PBE0 gives orthorhombic titanium orthosilicate (TiSiO4) in Cmmm (at 20 GPa) a theoretical E_g (direct) of 3.483 eV.
DFT-HSE06 gives Pb3GeO8 in P-4m2 (remark: doubtful) a theoretical E_g (direct) of 1.012 eV.
mTASK predicts that tetragonal BiBa2KO in P4/mmm has a theoretical E_g (direct) of 1.505 eV.
DFT-r2SCAN predicts that orthorhombic dicopper trioxide (Cu2O3) in Fdd2 has a theoretical E_g (direct) of 0.319 eV.
HSE06+D3 gives CO2 in P42/mnm a theoretical E_g (direct) of 8.740 eV.